Computed values

monoclinic (P21/c) Hf$_{0.5}$Zr$_{0.5}$O$_2$ where La occupies 6.25% of the cation sites and Cl occupies 3.12% of the anion sites (zero stress, one Hf$_{15}$Zr$_{15}$La$_2$O$_{62}$Cl$_2$ special quasirandom structure (SQS)) was studied in r2SCAN+rVV10, where its effective coordination number of La equals 6.4, its d$_{mean}$(La), bond length equals 2.379 Å, its effective coordination number of Hf equals 6.6, its d$_{mean}$(Hf), bond length equals 2.134 Å, its effective coordination number of Zr equals 6.6 and its d$_{mean}$(Zr), bond length equals 2.149 Å.